First-principles data

zinc cadmium oxide (ZnCdO4) [#14] by GGA-PBEsol → mean distance from Zn to its 6 nearest neighbours 2.129 Å, mean distance from Cd to its 6 nearest neighbours 2.282 Å
CuMoO4-III [P-1], Se substituting for Cu, 1 in 4 by r²SCAN (remark: not the ground state) → lattice constant a 4.651 Å, lattice constant b 4.918 Å, lattice constant c 5.984 Å, mean distance from the doped site to its 4 nearest neighbours 1.933 Å, change in volume per atom 2.442 %